DFT results

| formula | system | theory | remark | result |
|---|---|---|---|---|
| amorphous In-Ga oxide (In:Ga = 1:1) | O atom (bonded to 2 In and 2 Ga; 3.14 Å from the defect) at interstitial H (charge +1; as a hydroxyl; nearest metals Ga at 2.5 Å, Ga at 2.6 Å, In at 2.7 Å, In at 3.0 Å and In at 3.0 Å) | LAK on r²SCAN geometries | such values missed their lab check; a learned potential made the glass | C_Q (e²qQ/h) of ¹⁷O 2.29 MHz |
| amorphous 1:3:2 indium-gallium-zinc oxide | O atom (of a hydroxyl; neighbours Ga at 1.97 Å (which has 4 O), Zn at 2.00 Å (4 O), Zn at 2.08 Å (4 O); H at 1.013 Å; 1.01 Å from the defect) at interstitial H (charge +1; as a hydroxyl; nearest metals Ga at 2.5 Å, Zn at 2.6 Å, Zn at 2.6 Å, Zn at 2.7 Å and Zn at 2.7 Å) | r²SCAN | such values missed their lab check; a learned potential made the glass; the sign means little, as η is near 1 | C_Q (e²qQ/h) of ¹⁷O -3.51 MHz; electric-field-gradient (EFG) asymmetry η 0.91 |
| amorphous InZnO_x (In/Zn = 1/1) | O atom (bonded to 2 In and 1 Zn at 2.07 to 2.27 Å), defect-free, quenched sample 3 | r²SCAN with semicore states | such values missed their lab check; a learned potential made the glass; the sign means little, as η is near 1 | C_Q (e²qQ/h) of ¹⁷O -3.66 MHz |
| amorphous 1:1:4 indium-gallium-zinc oxide | O atom (bonded to 1 In and 3 Zn; 3.35 Å from the defect) at an O vacancy (charge +2; the missing O was bonded to 1 In, 1 Ga and 2 Zn; nearest metals Zn at 1.7 Å, Zn at 2.1 Å, Ga at 2.3 Å, In at 2.7 Å and Zn at 3.1 Å) | r²SCAN | such values missed their lab check; a learned potential made the glass | C_Q (e²qQ/h) of ¹⁷O -2.21 MHz; electric-field-gradient (EFG) asymmetry η 0.73 |
| low-density a-InGaZnO4 (ρ = 4.75 g/cm³) | O atom (bonded to 3 In and 1 Ga at 1.87 to 2.38 Å), defect-free, quenched sample 4 | LAK on r²SCAN geometries | such values missed their lab check; a learned potential made the glass | C_Q (e²qQ/h) of ¹⁷O -2.45 MHz |
| amorphous 1:2:1 indium-gallium-zinc oxide | O atom (bonded to 1 In and 2 Ga; to 1 In and 3 Ga without the defect; 1.55 Å from the defect) at interstitial H (charge -1; as a hydroxyl; nearest metals Ga at 2.4 Å, In at 2.5 Å, Ga at 2.8 Å, Ga at 2.9 Å and In at 3.0 Å) | r²SCAN | such values missed their lab check; a learned potential made the glass; it may ionize in a larger cell; metals trap two of the electrons, and in HSE06 such forms are almost never as stable as charge +1; includes a lasting rearrangement of the glass | C_Q (e²qQ/h) of ¹⁷O -3.63 MHz; electric-field-gradient (EFG) asymmetry η 0.64 |
| amorphous 3:2:1 indium-gallium-zinc oxide | O atom (bonded to 1 In and 2 Ga at 1.85 to 2.09 Å), defect-free, quenched sample 1 | r²SCAN | such values missed their lab check; a learned potential made the glass | C_Q (e²qQ/h) of ¹⁷O 4.04 MHz; electric-field-gradient (EFG) asymmetry η 0.42 |
| amorphous In-Ga oxide (In:Ga = 3:1) | O atom (bonded to 3 In and 1 Ga at 2.10 to 2.41 Å), defect-free, quenched sample 4 | LAK on r²SCAN geometries | such values missed their lab check; a learned potential made the glass | C_Q (e²qQ/h) of ¹⁷O 3.55 MHz |
| amorphous 4:2:3 indium-gallium-zinc oxide | O atom (bonded to 1 In and 3 Zn; 3.15 Å from the defect) at interstitial H (charge +1; as a hydroxyl; nearest metals Ga at 2.3 Å, Zn at 2.4 Å, Ga at 2.8 Å, In at 3.1 Å and Zn at 3.2 Å) | LAK on r²SCAN geometries | such values missed their lab check; a learned potential made the glass; the sign means little, as η is near 1 | C_Q (e²qQ/h) of ¹⁷O 1.87 MHz |
| amorphous InGaO_x (In/Ga = 1/5) | O atom (bonded to 1 In and 2 Ga at 1.84 to 2.13 Å), defect-free, quenched sample 2 | LAK on r²SCAN geometries | such values missed their lab check; a learned potential made the glass | C_Q (e²qQ/h) of ¹⁷O 5.03 MHz |
| amorphous InGaO_x (In/Ga = 1/2) | O atom (bonded to 1 In and 2 Ga at 1.81 to 2.28 Å), defect-free, quenched sample 1 | r²SCAN | such values missed their lab check; a learned potential made the glass | C_Q (e²qQ/h) of ¹⁷O 6.06 MHz; electric-field-gradient (EFG) asymmetry η 0.42 |
| amorphous In-Ga-Zn oxide (In:Ga:Zn = 5:1:3) | O atom (bonded to 4 In; 3.89 Å from the defect) at an O vacancy holding two H (charge +2; as one H on metal and a hydroxyl; the missing O was bonded to 3 In and 1 Ga; nearest metals Ga at 1.8 Å, In at 2.3 Å, In at 2.3 Å, In at 2.3 Å and In at 3.5 Å) | LAK on r²SCAN geometries | such values missed their lab check; a learned potential made the glass | C_Q (e²qQ/h) of ¹⁷O 2.76 MHz |
| amorphous 2:1:1 indium-gallium-zinc oxide | O atom (bonded to 4 In; 2.62 Å from the defect) at an O vacancy (charge +2; the missing O was bonded to 3 In and 1 Zn; nearest metals In at 2.2 Å, In at 2.6 Å, Zn at 2.7 Å, In at 2.7 Å and In at 3.3 Å) | LAK on r²SCAN geometries | such values missed their lab check; a learned potential made the glass; includes a lasting rearrangement of the glass | C_Q (e²qQ/h) of ¹⁷O 2.82 MHz |
| amorphous 4:1:1 indium-gallium-zinc oxide | O atom (bonded to 4 In at 2.05 to 2.25 Å), defect-free, quenched sample 4 | HSE06 on r²SCAN geometries | such values missed their lab check; a learned potential made the glass | C_Q (e²qQ/h) of ¹⁷O -2.15 MHz |
| amorphous In-Ga-Zn oxide (In:Ga:Zn = 3:1:2) | O atom (bonded to 1 In and 4 Zn; to 1 In and 3 Zn without the defect; 3.11 Å from the defect) at interstitial H (charge -1; as a hydroxyl; nearest metals Zn at 2.2 Å, In at 2.5 Å, In at 2.7 Å, Ga at 3.3 Å and Ga at 3.3 Å) | LAK on r²SCAN geometries | such values missed their lab check; a learned potential made the glass; the structure isn't a minimum in HSE06; it may ionize in a larger cell; metals trap two of the electrons, and in HSE06 such forms are almost never as stable as charge +1; includes a lasting rearrangement of the glass | C_Q (e²qQ/h) of ¹⁷O 0.75 MHz |
| amorphous 1:1:2 indium-gallium-zinc oxide | O atom (bonded to 3 In and 1 Zn; 3.52 Å from the defect) at an O vacancy (charge +2; the missing O was bonded to 2 In and 2 Zn; nearest metals In at 2.0 Å, Zn at 2.4 Å, In at 2.5 Å, Zn at 3.2 Å and Zn at 3.3 Å) | HSE06 on r²SCAN geometries | such values missed their lab check; a learned potential made the glass; includes a lasting rearrangement of the glass | C_Q (e²qQ/h) of ¹⁷O -2.60 MHz |
| amorphous 10:1:1 indium-gallium-zinc oxide | O atom (bonded to 3 In and 1 Ga; 3.51 Å from the defect) at an O vacancy (charge +2; the missing O was bonded to 4 In; nearest metals In at 2.1 Å, In at 2.4 Å, In at 2.6 Å, In at 2.6 Å and Zn at 3.4 Å) | HSE06 on r²SCAN geometries | such values missed their lab check; a learned potential made the glass; the sign means little, as η is near 1 | C_Q (e²qQ/h) of ¹⁷O -2.42 MHz |
| amorphous 5:1:6 indium-gallium-zinc oxide | O atom (bonded to 1 In and 3 Zn; 3.83 Å from the defect) at interstitial H (charge +1; as a hydroxyl; nearest metals Zn at 2.6 Å, In at 2.7 Å, In at 2.7 Å, In at 2.9 Å and Zn at 2.9 Å) | LAK on r²SCAN geometries | such values missed their lab check; a learned potential made the glass | C_Q (e²qQ/h) of ¹⁷O 3.50 MHz |
| amorphous 2:2:1 indium-gallium-zinc oxide | O atom (bonded to 2 In, 1 Ga and 1 Zn; 3.28 Å from the defect) at interstitial H (charge -1; as a hydroxyl; nearest metals Ga at 2.3 Å, In at 2.5 Å, In at 2.7 Å, In at 2.9 Å and Zn at 3.2 Å) | LAK on r²SCAN geometries | such values missed their lab check; a learned potential made the glass; metals trap two of the electrons, and in HSE06 such forms are almost never as stable as charge +1 | C_Q (e²qQ/h) of ¹⁷O 3.34 MHz |
| amorphous InZnO_x (In/Zn = 1/5) | O atom (neighbours Zn at 1.95 Å (which has 4 O), Zn at 2.03 Å (4 O), Zn at 2.07 Å (4 O), In at 2.14 Å (4 O); 2.54 Å from the defect) at an O vacancy holding one H (charge +1; as H on metal; the missing O was bonded to 1 In and 4 Zn; nearest metals Zn at 1.8 Å, Zn at 2.2 Å, In at 2.2 Å, Zn at 2.6 Å and Zn at 2.7 Å) | HSE06 on r²SCAN geometries | such values missed their lab check; a learned potential made the glass; the sign means little, as η is near 1 | C_Q (e²qQ/h) of ¹⁷O 1.32 MHz; electric-field-gradient (EFG) asymmetry η 0.82 |
| amorphous In-Ga-Zn oxide (In:Ga:Zn = 2:1:3) | O atom (bonded to 2 In and 2 Zn; 1.81 Å from the defect) at interstitial H (charge +1; as a hydroxyl; nearest metals Zn at 2.3 Å, In at 2.3 Å, Zn at 2.4 Å, Ga at 2.7 Å and Zn at 3.0 Å) | r²SCAN | such values missed their lab check; a learned potential made the glass | C_Q (e²qQ/h) of ¹⁷O -2.51 MHz; electric-field-gradient (EFG) asymmetry η 0.88 |
| amorphous 3:1:1 indium-gallium-zinc oxide | O atom (bonded to 3 In and 1 Zn; 3.19 Å from the defect) at interstitial H (charge +1; as a hydroxyl; nearest metals In at 2.4 Å, In at 2.8 Å, Zn at 2.8 Å, In at 2.8 Å and In at 2.9 Å) | LAK on r²SCAN geometries | such values missed their lab check; a learned potential made the glass | C_Q (e²qQ/h) of ¹⁷O -1.99 MHz |
| amorphous 2:3:1 indium-gallium-zinc oxide | O atom (bonded to 3 Ga; 3.43 Å from the defect) at an O vacancy (charge 0; the missing O was bonded to 1 In and 3 Ga; nearest metals In at 1.8 Å, Ga at 2.0 Å, Ga at 2.3 Å, Ga at 2.3 Å and Zn at 3.5 Å) | r²SCAN | such values missed their lab check; a learned potential made the glass | C_Q (e²qQ/h) of ¹⁷O 5.41 MHz; electric-field-gradient (EFG) asymmetry η 0.50 |
| amorphous Ga-Zn oxide (Ga:Zn = 1:5) | O atom (bonded to 1 Ga and 3 Zn at 1.77 to 2.33 Å), defect-free, quenched sample 2 | r²SCAN with semicore states | such values missed their lab check; a learned potential made the glass | C_Q (e²qQ/h) of ¹⁷O -3.45 MHz |